Relaxed structures from a DFT study of Mg at the coincidence interface of Mo(110) with N-terminated WC-type TaN(0001)

They can include metastable forms and reference structures, such as a clean host or a free molecule. Learned potentials proposed many of the starting structures, and made any amorphous part.

A periodic cell (MgMo88N56Ta42), relaxed in r2SCAN with the first 43 atoms held:
187
Lattice="0 7.7175 0 -13.6428 0 0 0.6107 1.8029 22.695" pbc="T T T"
Ta -2.503 2.002 19.205
Ta -5.38 2.527 19.199
Ta -0.578 4.255 19.222
Ta -3.467 4.739 19.202
Ta -6.343 5.292 19.223
Ta -1.54 6.986 19.209
Ta -4.421 7.488 19.194
Ta -7.311 8.058 19.226
Ta 0.396 9.234 19.241
Ta -8.296 3.112 19.259
Ta -11.268 3.704 19.316
Ta -9.288 5.874 19.284
Ta -12.262 6.477 19.276
Ta -10.272 8.638 19.3
N -6.949 1.996 20.497
N -7.91 4.771 20.52
N -5.987 6.945 20.514
N -8.869 7.511 20.513
N -9.873 2.564 20.58
N -13.005 3.226 20.629
N -2.207 3.646 20.614
N -5.044 4.138 20.58
N -0.305 5.943 20.621
N -3.147 6.373 20.606
N -12.034 8.201 20.637
N -1.248 8.647 20.626
N -4.09 9.1 20.596
N -10.993 5.407 20.696
Mo -2.553 1.939 22.058
Mo -5.4 2.187 22.071
Mo -0.736 4.326 22.074
Mo -3.5 4.634 22.053
Mo -12.505 6.724 22.143
Mo -1.613 6.983 22.061
Mo -4.436 7.294 22.051
Mo 0.211 9.377 22.099
Mo -10.798 1.793 22.237
Mo -8.129 2.03 22.219
Mo -9.119 4.539 22.16
Mo -6.352 4.677 22.176
Mo -9.86 7.12 22.222
Mo -7.203 7.239 22.205
Mo -11.783 4.179 22.285
Mo -2.374 1.408 1.629
Mo -7.855 1.49 1.623
Mo -5.093 1.493 1.607
Mo -3.272 4.017 1.609
Mo -6.008 4.066 1.603
Mo -1.458 6.514 1.64
Mo -6.917 6.641 1.625
Mo -4.185 6.617 1.599
Mo -11.493 3.934 1.745
Mo -0.558 3.914 1.679
Mo -8.781 4.034 1.655
Mo -12.415 6.476 1.733
Mo -9.678 6.585 1.734
Mo -13.32 1.321 1.755
Mo -10.588 1.4 1.759
Mo -9.65 2.71 3.934
Mo -1.489 2.741 3.908
Mo -6.93 2.764 3.877
Mo -4.208 2.77 3.857
Mo -13.313 5.285 3.938
Mo -10.563 5.276 3.947
Mo -7.832 5.314 3.891
Mo -5.111 5.344 3.862
Mo -2.396 5.321 3.886
Mo -8.742 7.87 3.92
Mo -6.02 7.917 3.864
Mo -3.3 7.904 3.87
Mo -0.581 7.869 3.927
Mo -12.405 2.707 3.963
Mo -11.482 7.845 3.966
Mo -10.572 1.427 6.149
Mo -7.831 1.432 6.116
Mo -5.116 1.466 6.082
Mo -2.389 1.479 6.106
Mo -8.735 3.997 6.133
Mo -6.019 4.024 6.082
Mo -3.296 4.047 6.099
Mo -9.65 6.567 6.142
Mo -6.93 6.591 6.089
Mo -4.213 6.609 6.087
Mo -1.483 6.621 6.128
Mo -13.312 1.457 6.166
Mo -11.489 4.005 6.155
Mo -0.582 4.044 6.156
Mo -12.402 6.589 6.165
Mo -9.679 2.637 8.343
Mo -4.193 2.826 8.299
Mo -7.846 5.24 8.349
Mo -5.098 5.339 8.284
Mo -8.746 7.785 8.34
Mo -6.007 7.873 8.314
Mo -3.271 8.003 8.312
Mo -12.367 2.703 8.406
Mo -6.955 2.672 8.368
Mo -1.47 2.84 8.398
Mo -10.554 5.217 8.36
Mo -13.277 5.323 8.413
Mo -2.384 5.428 8.371
Mo -11.451 7.807 8.395
Mo -0.551 7.942 8.409
Mo -10.278 1.04 10.645
Mo -13.163 1.423 10.632
Mo -2.434 1.779 10.62
Mo -5.335 2.514 10.643
Mo -11.261 3.736 10.648
Mo -0.487 4.107 10.621
Mo -3.381 4.556 10.615
Mo -9.354 6.004 10.629
Mo -12.198 6.444 10.641
Mo -1.448 6.798 10.607
Mo -4.314 7.45 10.6
Mo -7.353 8.194 10.631
Mo -8.343 3.173 10.656
Mg -6.382 5.346 10.734
N -4.1 1.397 12.023
N -2.122 3.58 12.04
N -3.107 6.327 11.999
N -1.151 8.558 12.049
N -7.062 2.059 12.057
N -9.972 2.622 12.079
N -12.859 3.102 12.066
N -5.075 4.163 12.084
N -8.059 4.801 12.103
N -10.931 5.361 12.074
N -0.182 5.826 12.059
N -6.078 7.007 12.079
N -8.999 7.594 12.056
N -11.889 8.096 12.072
Ta -2.477 1.962 13.448
Ta -3.462 4.714 13.436
Ta -1.505 6.931 13.448
Ta -4.447 7.489 13.433
Ta -13.198 1.447 13.472
Ta -5.408 2.552 13.454
Ta -8.347 3.144 13.48
Ta -11.26 3.682 13.489
Ta -0.529 4.189 13.463
Ta -6.394 5.317 13.451
Ta -9.312 5.891 13.477
Ta -12.229 6.425 13.48
Ta -7.36 8.088 13.46
Ta -10.284 8.652 13.485
N -4.106 1.435 14.884
N -7.038 2.013 14.912
N -9.963 2.577 14.939
N -12.874 3.111 14.924
N -2.154 3.639 14.89
N -5.081 4.2 14.893
N -8.019 4.777 14.927
N -10.933 5.33 14.938
N -0.205 5.859 14.909
N -3.131 6.393 14.881
N -6.06 6.968 14.895
N -8.988 7.537 14.929
N -11.903 8.081 14.931
N -1.178 8.606 14.897
Ta -2.484 1.995 16.326
Ta -5.409 2.545 16.327
Ta -0.536 4.214 16.347
Ta -3.458 4.748 16.32
Ta -6.384 5.308 16.336
Ta -1.51 6.962 16.332
Ta -4.432 7.503 16.317
Ta -7.36 8.07 16.348
Ta 0.439 1.465 16.361
Ta -8.336 3.115 16.368
Ta -11.258 3.676 16.392
Ta -9.311 5.876 16.379
Ta -12.231 6.43 16.377
Ta -10.284 8.635 16.387
N -4.101 1.436 17.749
N -7.024 2.001 17.769
N -9.961 2.572 17.829
N -12.886 3.141 17.808
N -2.164 3.656 17.762
N -5.074 4.194 17.756
N -8.002 4.766 17.789
N -10.941 5.334 17.839
N -0.218 5.888 17.788
N -3.132 6.401 17.751
N -6.045 6.951 17.756
N -8.984 7.524 17.804
N -11.914 8.099 17.82
N -1.191 8.63 17.773

A periodic cell (MgMo88N56Ta42), relaxed in r2SCAN with the first 43 atoms held:
187
Lattice="0 7.7175 0 -13.6428 0 0 0.6107 1.8029 22.695" pbc="T T T"
Ta -2.503 2.002 19.205
Ta -5.38 2.527 19.199
Ta -0.578 4.255 19.222
Ta -3.467 4.739 19.202
Ta -6.343 5.292 19.223
Ta -1.54 6.986 19.209
Ta -4.421 7.488 19.194
Ta -7.311 8.058 19.226
Ta 0.396 9.234 19.241
Ta -8.296 3.112 19.259
Ta -11.268 3.704 19.316
Ta -9.288 5.874 19.284
Ta -12.262 6.477 19.276
Ta -10.272 8.638 19.3
N -6.949 1.996 20.497
N -7.91 4.771 20.52
N -5.987 6.945 20.514
N -8.869 7.511 20.513
N -9.873 2.564 20.58
N -13.005 3.226 20.629
N -2.207 3.646 20.614
N -5.044 4.138 20.58
N -0.305 5.943 20.621
N -3.147 6.373 20.606
N -12.034 8.201 20.637
N -1.248 8.647 20.626
N -4.09 9.1 20.596
N -10.993 5.407 20.696
Mo -2.553 1.939 22.058
Mo -5.4 2.187 22.071
Mo -0.736 4.326 22.074
Mo -3.5 4.634 22.053
Mo -12.505 6.724 22.143
Mo -1.613 6.983 22.061
Mo -4.436 7.294 22.051
Mo 0.211 9.377 22.099
Mo -10.798 1.793 22.237
Mo -8.129 2.03 22.219
Mo -9.119 4.539 22.16
Mo -6.352 4.677 22.176
Mo -9.86 7.12 22.222
Mo -7.203 7.239 22.205
Mo -11.783 4.179 22.285
Mo -2.365 1.384 1.627
Mo -7.849 1.47 1.623
Mo -5.084 1.468 1.612
Mo -6.003 4.046 1.604
Mo -3.265 3.992 1.608
Mo -1.451 6.487 1.64
Mo -6.911 6.619 1.626
Mo -4.179 6.593 1.6
Mo -11.488 3.911 1.746
Mo -0.551 3.891 1.678
Mo -8.776 4.014 1.653
Mo -12.409 6.453 1.733
Mo -9.674 6.565 1.737
Mo -13.312 1.298 1.755
Mo -10.581 1.376 1.757
Mo -9.642 2.662 3.935
Mo -6.922 2.714 3.875
Mo -4.2 2.713 3.851
Mo -1.48 2.692 3.915
Mo -13.303 5.238 3.935
Mo -10.553 5.232 3.945
Mo -7.825 5.266 3.891
Mo -5.096 5.29 3.867
Mo -2.383 5.27 3.885
Mo -8.731 7.821 3.923
Mo -3.285 7.849 3.868
Mo -0.571 7.821 3.929
Mo -6.012 7.868 3.864
Mo -12.394 2.666 3.957
Mo -11.479 7.804 3.972
Mo -7.817 1.359 6.122
Mo -5.099 1.382 6.068
Mo -2.384 1.403 6.103
Mo -8.733 3.928 6.128
Mo -6.009 3.946 6.069
Mo -3.281 3.975 6.113
Mo -9.65 6.502 6.142
Mo -6.911 6.513 6.1
Mo -4.2 6.538 6.086
Mo -1.466 6.547 6.12
Mo -13.302 1.386 6.183
Mo -10.561 1.36 6.156
Mo -11.483 3.942 6.167
Mo -0.564 3.967 6.153
Mo -12.382 6.518 6.158
Mo -6.933 2.559 8.333
Mo -4.202 2.675 8.284
Mo -7.842 5.125 8.317
Mo -5.124 5.21 8.318
Mo -2.378 5.33 8.345
Mo -8.741 7.695 8.337
Mo -3.25 7.883 8.31
Mo -12.336 2.643 8.419
Mo -9.631 2.552 8.356
Mo -1.467 2.773 8.403
Mo -10.516 5.138 8.381
Mo -13.27 5.27 8.415
Mo -11.438 7.744 8.403
Mo -6.023 7.721 8.354
Mo -0.52 7.882 8.375
Mo -10.276 1.041 10.644
Mo -13.179 1.443 10.622
Mo -2.483 1.885 10.639
Mo -5.395 2.618 10.644
Mo -8.354 3.276 10.643
Mo -11.248 3.743 10.647
Mo -0.489 4.042 10.598
Mo -3.447 4.512 10.599
Mo -6.387 5.421 10.647
Mo -9.33 6.03 10.643
Mo -12.183 6.447 10.616
Mo -4.419 7.493 10.626
Mg -1.519 6.807 10.678
Mo -7.374 8.21 10.654
N -4.15 1.449 12.027
N -2.144 3.624 12.027
N -7.085 2.1 12.067
N -9.96 2.649 12.069
N -12.852 3.124 12.072
N -5.137 4.251 12.051
N -8.046 4.866 12.068
N -10.923 5.38 12.067
N -0.185 5.852 12.083
N -3.181 6.386 12.054
N -6.12 7.035 12.057
N -9.005 7.623 12.067
N -11.898 8.117 12.057
N -1.182 8.634 12.089
Ta -2.492 2.002 13.449
Ta -0.533 4.231 13.449
Ta -3.479 4.768 13.437
Ta -1.52 6.967 13.435
Ta -4.453 7.52 13.445
Ta -13.216 1.476 13.466
Ta -5.433 2.586 13.458
Ta -8.352 3.17 13.48
Ta -11.262 3.703 13.485
Ta -6.412 5.356 13.467
Ta -9.326 5.926 13.483
Ta -12.245 6.442 13.466
Ta -7.383 8.125 13.474
Ta -10.299 8.676 13.483
N -4.121 1.464 14.889
N -7.049 2.04 14.915
N -9.969 2.597 14.938
N -12.881 3.135 14.92
N -2.166 3.669 14.889
N -5.098 4.228 14.896
N -8.026 4.802 14.925
N -10.941 5.35 14.936
N -0.213 5.882 14.904
N -3.146 6.42 14.885
N -6.074 6.992 14.904
N -9 7.56 14.931
N -11.911 8.1 14.928
N -1.188 8.635 14.899
Ta -2.49 2.014 16.325
Ta -5.415 2.564 16.33
Ta -0.542 4.231 16.341
Ta -3.465 4.766 16.32
Ta -6.392 5.325 16.343
Ta -1.516 6.98 16.326
Ta -4.44 7.522 16.321
Ta 0.432 1.481 16.357
Ta -8.344 3.131 16.37
Ta -11.265 3.691 16.39
Ta -9.319 5.891 16.382
Ta -12.238 6.445 16.372
Ta -7.368 8.087 16.353
Ta -10.293 8.651 16.386
N -4.104 1.446 17.75
N -7.028 2.011 17.77
N -9.965 2.58 17.829
N -12.89 3.149 17.808
N -2.167 3.665 17.762
N -5.077 4.203 17.757
N -8.008 4.775 17.791
N -10.945 5.342 17.839
N -0.222 5.896 17.787
N -3.134 6.41 17.751
N -6.048 6.962 17.759
N -8.989 7.533 17.805
N -11.918 8.107 17.819
N -1.194 8.638 17.772

A periodic cell (MgMo88N56Ta42), relaxed in r2SCAN with the first 43 atoms held:
187
Lattice="0 7.7175 0 -13.6428 0 0 0.6107 1.8029 22.695" pbc="T T T"
Ta -2.503 2.002 19.205
Ta -5.38 2.527 19.199
Ta -0.578 4.255 19.222
Ta -3.467 4.739 19.202
Ta -6.343 5.292 19.223
Ta -1.54 6.986 19.209
Ta -4.421 7.488 19.194
Ta -7.311 8.058 19.226
Ta 0.396 9.234 19.241
Ta -8.296 3.112 19.259
Ta -11.268 3.704 19.316
Ta -9.288 5.874 19.284
Ta -12.262 6.477 19.276
Ta -10.272 8.638 19.3
N -6.949 1.996 20.497
N -7.91 4.771 20.52
N -5.987 6.945 20.514
N -8.869 7.511 20.513
N -9.873 2.564 20.58
N -13.005 3.226 20.629
N -2.207 3.646 20.614
N -5.044 4.138 20.58
N -0.305 5.943 20.621
N -3.147 6.373 20.606
N -12.034 8.201 20.637
N -1.248 8.647 20.626
N -4.09 9.1 20.596
N -10.993 5.407 20.696
Mo -2.553 1.939 22.058
Mo -5.4 2.187 22.071
Mo -0.736 4.326 22.074
Mo -3.5 4.634 22.053
Mo -12.505 6.724 22.143
Mo -1.613 6.983 22.061
Mo -4.436 7.294 22.051
Mo 0.211 9.377 22.099
Mo -10.798 1.793 22.237
Mo -8.129 2.03 22.219
Mo -9.119 4.539 22.16
Mo -6.352 4.677 22.176
Mo -9.86 7.12 22.222
Mo -7.203 7.239 22.205
Mo -11.783 4.179 22.285
Mo -2.37 1.398 1.631
Mo -7.852 1.479 1.62
Mo -5.089 1.48 1.609
Mo -3.27 4.007 1.606
Mo -6.006 4.056 1.603
Mo -1.455 6.501 1.641
Mo -6.917 6.63 1.625
Mo -4.181 6.606 1.601
Mo -11.494 3.924 1.745
Mo -0.554 3.903 1.679
Mo -8.781 4.023 1.655
Mo -12.415 6.465 1.734
Mo -9.678 6.575 1.735
Mo -13.316 1.31 1.756
Mo -10.588 1.39 1.761
Mo -9.645 2.686 3.929
Mo -6.928 2.74 3.872
Mo -4.203 2.744 3.853
Mo -1.492 2.718 3.905
Mo -13.31 5.264 3.947
Mo -10.563 5.254 3.944
Mo -7.829 5.289 3.886
Mo -5.106 5.32 3.859
Mo -2.387 5.297 3.888
Mo -8.741 7.843 3.923
Mo -0.579 7.849 3.93
Mo -6.018 7.895 3.861
Mo -3.295 7.875 3.869
Mo -12.403 2.688 3.971
Mo -11.482 7.825 3.971
Mo -7.824 1.383 6.121
Mo -5.113 1.422 6.067
Mo -2.385 1.451 6.104
Mo -8.749 3.957 6.133
Mo -6.02 3.979 6.063
Mo -3.288 4.019 6.097
Mo -9.647 6.523 6.135
Mo -6.92 6.544 6.09
Mo -4.203 6.578 6.086
Mo -1.483 6.599 6.139
Mo -13.318 1.43 6.174
Mo -10.572 1.384 6.161
Mo -11.477 3.969 6.164
Mo -0.571 4.019 6.17
Mo -12.4 6.564 6.166
Mo -9.631 2.594 8.349
Mo -6.94 2.604 8.339
Mo -4.197 2.757 8.274
Mo -7.84 5.157 8.317
Mo -5.121 5.258 8.304
Mo -8.744 7.723 8.326
Mo -6.032 7.776 8.347
Mo -3.298 7.961 8.315
Mo -12.354 2.683 8.418
Mo -1.483 2.815 8.394
Mo -10.554 5.186 8.391
Mo -13.281 5.288 8.398
Mo -2.388 5.404 8.369
Mo -11.435 7.793 8.376
Mo -0.558 7.927 8.427
Mo -10.266 1.083 10.621
Mo -13.206 1.475 10.636
Mo -2.443 1.794 10.608
Mo -5.359 2.565 10.629
Mo -11.232 3.724 10.636
Mo -0.503 4.086 10.605
Mo -3.426 4.586 10.632
Mo -6.367 5.4 10.644
Mo -9.264 6.006 10.622
Mo -1.504 6.829 10.625
Mo -4.376 7.396 10.632
Mo -8.329 3.246 10.652
Mg -12.219 6.462 10.715
Mo -7.371 8.202 10.651
N -4.121 1.408 12.01
N -2.148 3.595 12.037
N -5.118 4.217 12.033
N -3.138 6.342 12.025
N -8.997 7.62 12.049
N -1.168 8.57 12.039
N -7.066 2.079 12.064
N -9.944 2.65 12.073
N -12.86 3.133 12.064
N -8.023 4.848 12.067
N -10.908 5.361 12.107
N -0.228 5.848 12.097
N -6.101 7.014 12.054
N -11.897 8.146 12.101
Ta -2.491 1.978 13.444
Ta -3.47 4.733 13.448
Ta -4.446 7.505 13.446
Ta -13.196 1.47 13.468
Ta -5.421 2.562 13.451
Ta -8.341 3.158 13.48
Ta -11.251 3.711 13.481
Ta -0.54 4.211 13.459
Ta -6.4 5.339 13.463
Ta -9.321 5.912 13.474
Ta -12.231 6.444 13.465
Ta -1.513 6.94 13.453
Ta -7.375 8.111 13.469
Ta -10.296 8.672 13.475
N -4.114 1.448 14.883
N -7.04 2.028 14.911
N -9.962 2.593 14.936
N -12.877 3.128 14.923
N -2.162 3.651 14.89
N -5.091 4.211 14.892
N -8.017 4.794 14.923
N -10.932 5.346 14.935
N -0.212 5.871 14.912
N -3.139 6.406 14.885
N -6.066 6.979 14.9
N -8.992 7.553 14.928
N -11.903 8.099 14.93
N -1.184 8.62 14.897
Ta -2.486 2.004 16.325
Ta -5.412 2.555 16.328
Ta -0.537 4.223 16.345
Ta -3.462 4.756 16.324
Ta -6.388 5.317 16.342
Ta -1.512 6.972 16.333
Ta -4.436 7.512 16.322
Ta 0.436 1.475 16.358
Ta -8.339 3.125 16.368
Ta -11.26 3.686 16.389
Ta -9.313 5.887 16.378
Ta -12.233 6.441 16.37
Ta -7.364 8.079 16.351
Ta -10.287 8.646 16.383
N -4.102 1.441 17.749
N -7.025 2.007 17.769
N -9.962 2.577 17.828
N -12.887 3.146 17.808
N -2.165 3.66 17.762
N -5.075 4.198 17.757
N -8.005 4.771 17.79
N -10.943 5.34 17.839
N -0.218 5.892 17.788
N -3.133 6.405 17.752
N -6.046 6.957 17.758
N -8.986 7.53 17.804
N -11.916 8.104 17.819
N -1.192 8.635 17.773

A periodic cell (MgMo88N56Ta42), relaxed in r2SCAN with the first 43 atoms held:
187
Lattice="0 7.7175 0 -13.6428 0 0 0.6107 1.8029 22.695" pbc="T T T"
Ta -2.503 2.002 19.205
Ta -5.38 2.527 19.199
Ta -0.578 4.255 19.222
Ta -3.467 4.739 19.202
Ta -6.343 5.292 19.223
Ta -1.54 6.986 19.209
Ta -4.421 7.488 19.194
Ta -7.311 8.058 19.226
Ta 0.396 9.234 19.241
Ta -8.296 3.112 19.259
Ta -11.268 3.704 19.316
Ta -9.288 5.874 19.284
Ta -12.262 6.477 19.276
Ta -10.272 8.638 19.3
N -6.949 1.996 20.497
N -7.91 4.771 20.52
N -5.987 6.945 20.514
N -8.869 7.511 20.513
N -9.873 2.564 20.58
N -13.005 3.226 20.629
N -2.207 3.646 20.614
N -5.044 4.138 20.58
N -0.305 5.943 20.621
N -3.147 6.373 20.606
N -12.034 8.201 20.637
N -1.248 8.647 20.626
N -4.09 9.1 20.596
N -10.993 5.407 20.696
Mo -2.553 1.939 22.058
Mo -5.4 2.187 22.071
Mo -0.736 4.326 22.074
Mo -3.5 4.634 22.053
Mo -12.505 6.724 22.143
Mo -1.613 6.983 22.061
Mo -4.436 7.294 22.051
Mo 0.211 9.377 22.099
Mo -10.798 1.793 22.237
Mo -8.129 2.03 22.219
Mo -9.119 4.539 22.16
Mo -6.352 4.677 22.176
Mo -9.86 7.12 22.222
Mo -7.203 7.239 22.205
Mo -11.783 4.179 22.285
Mo -2.378 1.417 1.633
Mo -7.857 1.497 1.621
Mo -5.095 1.498 1.611
Mo -3.276 4.029 1.605
Mo -6.009 4.072 1.609
Mo -1.46 6.524 1.637
Mo -6.92 6.647 1.625
Mo -4.185 6.626 1.599
Mo -11.498 3.942 1.745
Mo -0.561 3.924 1.68
Mo -8.788 4.038 1.65
Mo -12.42 6.484 1.735
Mo -9.678 6.593 1.736
Mo -13.322 1.33 1.756
Mo -10.593 1.408 1.758
Mo -9.649 2.728 3.933
Mo -6.937 2.786 3.868
Mo -4.21 2.782 3.858
Mo -1.495 2.757 3.909
Mo -13.318 5.301 3.938
Mo -10.57 5.297 3.947
Mo -7.833 5.336 3.887
Mo -2.406 5.342 3.893
Mo -5.111 5.36 3.859
Mo -8.746 7.895 3.919
Mo -6.023 7.936 3.853
Mo -3.298 7.913 3.869
Mo -0.588 7.886 3.932
Mo -12.41 2.726 3.964
Mo -11.487 7.864 3.964
Mo -5.107 1.517 6.048
Mo -7.821 1.442 6.128
Mo -10.584 1.457 6.145
Mo -2.393 1.512 6.111
Mo -8.753 4.025 6.123
Mo -6.029 4.048 6.065
Mo -3.29 4.075 6.093
Mo -9.662 6.593 6.136
Mo -6.944 6.597 6.07
Mo -1.486 6.636 6.132
Mo -4.229 6.665 6.116
Mo -13.321 1.477 6.166
Mo -11.496 4.028 6.155
Mo -0.59 4.07 6.159
Mo -12.413 6.613 6.168
Mo -9.671 2.682 8.338
Mo -4.215 2.867 8.295
Mo -7.846 5.286 8.337
Mo -5.103 5.31 8.277
Mg -5.994 7.93 8.343
Mo -3.244 8.018 8.333
Mo -12.376 2.726 8.406
Mo -6.986 2.801 8.362
Mo -1.47 2.864 8.405
Mo -13.285 5.344 8.416
Mo -10.567 5.251 8.365
Mo -2.399 5.461 8.38
Mo -11.469 7.84 8.384
Mo -8.803 7.844 8.358
Mo -0.573 7.967 8.41
Mo -10.27 1.032 10.648
Mo -13.164 1.429 10.634
Mo -2.426 1.794 10.599
Mo -5.331 2.457 10.623
Mo -11.231 3.744 10.643
Mo -0.477 4.122 10.626
Mo -3.373 4.531 10.62
Mo -6.313 5.314 10.64
Mo -12.194 6.459 10.636
Mo -1.439 6.794 10.619
Mo -4.396 7.249 10.622
Mo -8.331 3.199 10.654
Mo -9.284 5.971 10.66
Mo -7.402 8.093 10.672
N -4.1 1.35 12.004
N -7.069 2.026 12.048
N -2.115 3.566 12.04
N -5.087 4.139 12.013
N -3.097 6.312 12.013
N -1.151 8.549 12.045
N -9.959 2.62 12.075
N -12.846 3.104 12.068
N -8.031 4.806 12.075
N -10.915 5.365 12.073
N -0.17 5.823 12.065
N -6.083 6.942 12.06
N -8.995 7.588 12.066
N -11.88 8.099 12.07
Ta -2.477 1.948 13.439
Ta -5.41 2.518 13.442
Ta -3.454 4.702 13.441
Ta -4.431 7.466 13.44
Ta -13.193 1.444 13.469
Ta -8.336 3.126 13.479
Ta -11.25 3.679 13.486
Ta -0.523 4.183 13.462
Ta -6.387 5.297 13.461
Ta -9.306 5.888 13.488
Ta -12.218 6.423 13.479
Ta -1.497 6.922 13.451
Ta -7.359 8.073 13.471
Ta -10.279 8.648 13.487
N -4.104 1.422 14.877
N -7.032 2.001 14.907
N -9.957 2.573 14.937
N -12.869 3.108 14.922
N -2.151 3.63 14.886
N -5.08 4.183 14.884
N -8.009 4.767 14.922
N -10.927 5.326 14.938
N -0.199 5.854 14.909
N -3.126 6.382 14.88
N -6.057 6.951 14.898
N -8.983 7.531 14.931
N -11.898 8.077 14.93
N -1.175 8.6 14.894
Ta -2.481 1.988 16.323
Ta -5.405 2.537 16.325
Ta -0.532 4.21 16.346
Ta -3.455 4.74 16.32
Ta -6.381 5.298 16.341
Ta -1.507 6.957 16.332
Ta -4.429 7.495 16.319
Ta 0.442 1.461 16.36
Ta -8.332 3.109 16.369
Ta -11.255 3.673 16.392
Ta -9.307 5.871 16.382
Ta -12.228 6.427 16.377
Ta -7.357 8.062 16.351
Ta -10.282 8.632 16.388
N -4.099 1.432 17.746
N -7.021 1.998 17.767
N -9.959 2.569 17.827
N -12.884 3.139 17.807
N -2.162 3.652 17.76
N -5.072 4.189 17.754
N -8.001 4.762 17.789
N -10.939 5.332 17.838
N -0.216 5.885 17.787
N -3.13 6.397 17.75
N -6.042 6.948 17.756
N -8.982 7.521 17.803
N -11.913 8.098 17.819
N -1.19 8.628 17.771
